DFT results

Formula  Space group  Functional  Result
As1 Pd2 Pt1 Sr1  P4/nmm  r2SCAN  spectral width of the indefinite-permittivity range 0.00 eV; average imaginary part of the interband relative permittivity (800–2500 nm) 28
Bi2 Co1 Rh1 Ti2  Pm  r2SCAN  average Bader charge of Ti 1.38 e; average Bader charge of Co -0.88 e; average Bader charge of Rh -1.29 e; average Bader charge of Bi -0.29 e
TiCuGa  P-6m2  r2SCAN  average Bader charge of Ti 1.28 e; average Bader charge of Cu -0.69 e; average Bader charge of Ga -0.59 e
Ce3 N6 Nd1 Pm2  C2/m  r2SCAN  average volume per atom 16 Å3/atom
Cu2 Gd1 O4 Sc1  P-3m1  r²SCAN shifted to the HSE06 gap  ordinary index n_o at 589 nm (E ⊥ c) 2.31; refractive index for 589 nm light polarised parallel to the c-axis 2.13
Ac1 H6 Rh1  R-3m  r2SCAN  ⟨V_Bader⟩(Ac) 23.2 Å^3; ⟨V_Bader⟩(Rh) 16.9 Å^3; ⟨V_Bader⟩(H) 6.8 Å^3
Ca2 Cu2 Hf1 S5  C2/m  r2SCAN  ratio of bulk to shear moduli (K/G) 1.98; v_l 4.80 km s⁻¹; shear wave velocity 2.64 km s⁻¹; Debye sound velocity v_D 2.94 km s⁻¹; Debye characteristic temperature 327 K; minimum lattice thermal conductivity κ_min 0.78 W m⁻¹ K⁻¹
Mn1 P1 Pd4 Pt1  P4/mmm  r2SCAN  free-carrier plasma energy without interband screening 4.51 eV; lowest principal unscreened plasma frequency 4.37 eV; Q_LSP (−ε′/ε″) at 633 nm 0.05; α_s (opaque sample) 41 %; T_lum (film thickness 10 nm) 19 %; spectral width of the indefinite-permittivity range 0.00 eV